{"compound": "low-cristobalite SiO2(101) (single-silanol coverage: 4.9 nm⁻²)", "system": "band of the torsion of OH bonded to Si (one mode per cell) at the reacting site before the step O-HfI3* + H → O-HfI2* + HI (earlier: HfI4 binds at O-H and loses I as HI), cell area 1.6 nm²", "method": "rev-vdW-DF2", "remark": "such values missed their lab check in r2SCAN+rVV10", "vibrational frequency in the harmonic approximation [1/cm]": 449}